Computed values

Crystal  Case  Functional  Remark  Closest bonding distance of adsorbate Pt to surface Ni [Å]  Closest bonding distance of adsorbate C to surface Ni [Å]  Closest bonding distance of adsorbate H to surface Ni [Å]  Largest change in Pt-C bond length on adsorption [Å]  Maximum change in C–C bond length upon adsorption [Å]  Largest change in C-H bond length on adsorption [Å]
MeCpPtMe3/Ni(111), bare surface  not dissociated, surface concentration 1.20E14 cm-2  r²SCAN+rVV10  partly dissociated, with a bond stretched by over 18%  2.45  1.96  1.82  2.095  0.082  0.062